Calculated properties

Calculations on a single Pd adatom on bare NiSi(010), in the setting Pnma, whose b is the shortest axis with r²SCAN+rVV10 (remark: the thin slab distorts; the surface is metastable, as it has a lower form) yield a nearest-neighbour distance to Si at the preferred adsorption site of 2.34 Å, an adatom height at the lowest-energy site, relative to the outermost atom of the clean surface of 0.68 Å, a Bader charge q in the most favorable site of -0.57 e and an absolute Hirshfeld spin moment of the adatom at its most stable site of 0.00 Bohr magnetons.